Simulation summary

- CaLaPd₂As₂ (P3̄m1): GGA-PBEsol (remark: doubtful: the average over energy may be far from the value at the Fermi level itself, and can even change the other way) near-Fermi-level density of states (DOS, window half-width ≈ 0.2 eV) 0.321 states/eV per atom
- Sc3SeO2 (Immm): GGA-PBEsol near-Fermi-level density of states (DOS, window half-width ≈ 0.2 eV) 0.581 states/eV per atom